According to PBE0-D3(BJ)/SMD//B3LYP-D4 with 12 explicit outer waters, ligand exchange between [BF3(OH)]⁻ and HF yielding [BF4]⁻ and H2O in aqueous solution (remark: not checked against measurements, and ωB97M-V/SMD's mean absolute error on binding constants is 1.8 log units) has a common logarithm of the reaction equilibrium constant at 25 °C of 2.9.
According to r2SCAN+rVV10, the etch step (*O)2SiF2 + HCl(g) → (*O)SiClF2 + *OH (HCl breaking the Si-O back bond; once the site has reacted with 1 HF) on F-terminated α-cristobalite SiO2(101) (4.9 F nm⁻²) (in-plane cell area of 1.63 nm²) has an interatomic distance between the newly bonded Si and Cl atoms in the product of 2.03 Å and an interatomic distance between the newly bonded O and H atoms in the product of 0.97 Å.
According to RPBE on r2SCAN geometries, Zr migration by the vacancy mechanism in CuAl2 [I4/mcm] (on Al's site, paired with a vacancy of Al, rich limits set by the pure elements or spontaneous vacancies, ignoring other compounds) (remark: the same calculation in r2SCAN missed its lab check; an upper bound; diffusion in real samples may be far faster) has a Cu-rich activation energy for diffusion via equilibrium vacancies of 1.77 eV and an Al-rich activation energy for diffusion via equilibrium vacancies of 2.00 eV.
According to r2SCAN+rVV10, the reaction Hf(NMe2)4 → C8H23HfN4* + H* (by C-H scission; Hf(NMe2)4 = tetrakis(dimethylamido)hafnium) at a full inhibitor layer of 1-hexyne (bound by BuCCH → C6H9* + ½ H2; 5.4 per nm²) on bare W(110) slab (supercell area of 1.48 nm²) (remark: not checked against measurements; from a constrained structure, not a true saddle) has a TS energy relative to separated reactants of 4.02 eV, an activation energy from the adsorbed state of 4.69 eV and an inhibitor-induced shift in transition-state energy (inhibited minus uninhibited surface, each at its best site) of 7.64 eV.
At the B3LYP-D4/C-PCM level, the third transition state in the aqueous cleavage of the Si-N bond of Si(NH2)2F-NHSiH3 (a cluster model of silicon nitride) by water (3 further explicit waters, in pure water, associative path; at this point: H transfer) shows a Si–N_LG distance (LG: leaving group) of 1.887 Å and an absolute value of the imaginary frequency of 893 1/cm.
According to HSE06, Pd on Ge's site in GeSi3 [P-4m2] (an ordered alloy) (remark: this method missed its lab check) has a maximum stable charge state of 1 e.
At the harmonic transition-state theory on r2SCAN+rVV10//rev-vdW-DF2 level, the reaction TiF4* + H* → TiF3* + HF* on Si-terminated C54-TiSi2(111) (remark: the same calculation in rev-vdW-DF2 missed its lab check on barriers; the saddle is only one stage's, and another may be higher; DFT didn't follow the whole path) shows a log10 of the forward rate constant in site⁻¹ s⁻¹ at 200 °C and unit coverages of -2.8, a log10 of the forward rate constant in site⁻¹ s⁻¹ at 300 °C and unit coverages of -0.1, a log10 of the forward rate constant in site⁻¹ s⁻¹ at 400 °C and unit coverages of 1.7 and a base-10 logarithm of the per-site reverse rate constant in s⁻¹ at 300 °C and unit coverages of 8.4.
At the PBE0-D3(BJ) level, gaseous AsEt3 shows an interatomic distance between the central arsenic atom and the carbon atom of the ligand of 1.973 Å, an IAO atomic charge at the As center of 0.51 e and an atoms-in-molecules (AIM) charge of the central As atom of 0.85 e.
According to ωB97M-V//ωB97X-D3(BJ), gaseous AlCl3(C2H4) (name: trichloro(ethylene)aluminium) has a C 2p weight in the excess-electron MO of the relaxed anion of 84 % and a root-mean-square radius of the excess electron's orbital at the optimized anion geometry of 1.7 Å.
At the HSE06 level, a Si atom (bonded to 4 O at 1.56 to 1.76 Å; 2.5 Å from the defect's centre; 5.6 Å into the amorphous SiO2 from the interface) at a Si dangling bond (backed by three O) (charge +1; 4.3 Å into the amorphous SiO2 from the interface) in a stack of SiO2-covered Si(001) (model #4) (remark: one small model of the interface) shows an IAO partial charge on Si in the ground state of 1.84 e.
According to r2SCAN, an O atom (neighbours Ga at 1.94 Å (which has 4 O), Zn at 1.99 Å (4 O), Zn at 2.00 Å (4 O), Zn at 2.10 Å (4 O); 2.54 Å from the defect) at interstitial H (charge 0; as H on metal; nearest metals Ga at 1.8 Å, Zn at 2.6 Å, Zn at 2.7 Å, Ga at 2.7 Å and In at 3.1 Å) in amorphous In-Ga-Zn oxide (In:Ga:Zn = 5:1:6) (remark: a learned potential made the glass; this form is never the stable one in HSE06) has an integrated s spin density within the atom's PAW sphere of 0.004 electrons and an on-site p spin magnetisation within the PAW radius of 0.059 electrons.
According to r2SCAN, a Zn atom (bonded to 4 O; 3.52 Å from the defect) at an O vacancy holding one H (charge -1; as H on metal; the missing O was bonded to 1 In and 3 Zn; nearest metals Zn at 1.7 Å, In at 2.0 Å, Zn at 2.3 Å, Zn at 3.1 Å and Zn at 3.2 Å) in low-density amorphous InGaZnO4 (4.75 g/cm³) (remark: not checked against measurements; a learned potential made the glass; it may ionize in a larger cell; metals trap two of the electrons, and in HSE06 such forms are almost never as stable as charge +1; without the cell's charged background, about 0.2 eV higher per unit of positive charge; with the core hole its sign may differ) has a Zn 1s BE shift (initial state only) vs. mean Zn BE of the defect-free film of 0.05 eV and a defect-induced initial-state shift in the Zn 1s binding energy of the same atom of 0.18 eV.
According to r2SCAN, the carbon-hydrogen pair (C_O–H_i) in monoclinic ZrO2 [#14] (charge -1, at a 4-fold site of O, C1 symmetry, atom: the defect's H, with 1 C and 3 Zr as neighbours) (remark: the structure may be metastable in r2SCAN) has a highest single-atom vibrational wavenumber with all other atoms frozen of 2869 1/cm, a single-atom vibrational frequency along the axis of intermediate stiffness with all other atoms frozen of 998 1/cm and a single-atom vibrational frequency in the softest direction with all other atoms frozen of 633 1/cm.
According to LAK on r2SCAN geometries, heavily tantalum-doped β-Ga2O3 (C2/m) with dopants occupying 4.17% of the gallium sites (1.6×10²¹ atoms/cm³) (periodically repeated neutral dopants, site with 6 O neighbors, r2SCAN lattice constants of the pristine host, no SOC) (remark: not checked against measurements) has an electron–dopant coupling strength (RMS matrix element × cell volume, Δk = 0.67 Å⁻¹, 1.21 eV from the CB edge) of 19 eV Å³.
According to rev-vdW-DF2//r2SCAN+rVV10, the reaction SiH2Cl2 → SiH2Cl* + Cl* on bare (100)-oriented Si0.5Ge0.5 surface reconstructed into a p(2×2) pattern of tilted dimers (supercell area of 1.22 nm²) (remark: r2SCAN+rVV10 missed its lab check on barriers; a lower path may exist; a lower, reacted state exists; one random arrangement of the alloy) has an activation energy from the adsorbed state of 0.20 eV.
At the binary-encounter-Bethe (BEB) theory on Hartree-Fock orbitals with an ωB97M-V threshold level, gaseous Ta(NH2)4 (name: tetraamidotantalum) (remark: not checked against measurements; Hartree-Fock's electronic state may differ from DFT's) shows a total electron-impact ionization cross section at 8 eV of 0.453 Å², a total electron-impact ionization cross section at 10 eV of 0.793 Å², a total electron-impact ionization cross section at 12 eV of 1.69 Å², a total electron-impact ionization cross section at 15 eV of 3.34 Å², a total electron-impact ionization cross section at 20 eV of 6.62 Å² and a total electron-impact ionization cross section at 30 eV of 11.1 Å².
At the rev-vdW-DF2 level, the band of the Mo-O stretch of O bonded to Mo and Ru (one mode per cell) at the reacting site after the step MoO2Cl2 → MoOCl2* + O* on Ru(0001) (clean) (simulation cell of 1.0 nm²) (remark: the product may have lower forms) shows a ⟨d⟩ of the stretching bonds of 1.767 Å.
According to HSE06//r2SCAN+rVV10, hydroxylated wurtzite ZnO(0001), with 5.6 bridging OH per nm², after replacing 1.8 OH per nm² by Br (1.08 nm² cell) (remark: a rebuilt layer, which a real surface needn't reach; the polar slab has an unscreened field) has a shift of the vacuum level from the unmodified surface, relative to the potential deep in the slab of 1.55 eV.
According to optB88-vdW//rev-vdW-DF2, the dissociation step *Co(CO)(NO) → *Co(CO) + *NO on the (100) facet of CoSi terminated by both Co and Si (remark: the same calculation in rev-vdW-DF2 missed its lab check; an earlier saddle may be higher) has an activation energy (Ea) relative to the adsorbed reactant state of 0.75 eV.
At the r2SCAN with HSE06 band edges level, beryllium substituting for silicon (Be_Si) in α-Si3N4 [#159] (at the 6c position, 4 × N at ⟨d⟩ = 1.73 Å, Δμ = 0 for every species exchanged, relative to its elemental phase) (remark: not checked against measurements) shows a midgap formation energy of 0.79 eV and an equilibrium charge state for a mid-gap Fermi level of -2 e.
According to CCSD(T)//ωB97X-D3(BJ), the gas-phase ion-pair formation e⁻ + HfCl3(NMe2) → HfCl2(NMe2)⁺ + Cl⁻ + e⁻ (remark: not checked against measurements) has a thermochemical onset at 0 K of 8.56 eV.
According to HSE06, copper substituting for strontium (Cu_Sr) in cubic SrTiO3 [#221] (chemical potentials referenced to the elemental phases) (remark: not checked against measurements) has a midgap formation energy of 6.25 eV, an equilibrium charge state for a mid-gap Fermi level of 0.00 e, a formation energy E_f of the defect with charge +1 for a Fermi level at the top of the valence band of 5.24 eV, a formation energy E_f of the defect with charge 0 for a Fermi level at the top of the valence band of 6.25 eV and a formation energy E_f of the defect with charge -1 for a Fermi level at the top of the valence band of 8.80 eV.
At the B3LYP-D4/C-PCM with no outer waters level, the neutral complex [MoOCl(OH)2(H2O)2] in water (spin-1/2, in a distorted octahedral environment) shows an internuclear distance between the most positively charged H and the O bonded to it of 0.974 Å, a ZPE of 207.9 kJ/mol and a CN of Mo of 6.
At the r2SCAN level, C on O's site next to N on O's site in monoclinic HfO2 [P21/c] (charge +3, at a 3-fold site of O, C1 symmetry, local vibrational mode: the only one, mainly a stretch of N-C) shows a kinetic energy distribution (KED) fraction for the C atom in the defect of 0.55 and a kinetic energy distribution (KED) fraction for the N atom in the defect of 0.45.